With r²SCAN, we obtain for an O atom (bonded to 1 In, 1 Ga and 1 Zn; 3.66 Å from the defect) at an O vacancy (charge +2; the missing O was bonded to 1 In, 1 Ga and 1 Zn; nearest metals Ga at 1.8 Å, Zn at 1.8 Å, In at 2.2 Å, Zn at 2.8 Å and Zn at 3.3 Å) in amorphous InGaZnO₄ with a low mass density of 5.53 g cm⁻³ (remark: not checked against measurements; a learned potential made the glass; without the cell's charged background, about 0.2 eV higher per unit of positive charge; with the core hole its sign may differ) an initial-state ΔBE(O 1s) vs. the O mean in the defect-free film of -0.12 eV and an initial-state contribution to the O 1s binding energy shift, referenced to the same atom with no defect present of 0.07 eV.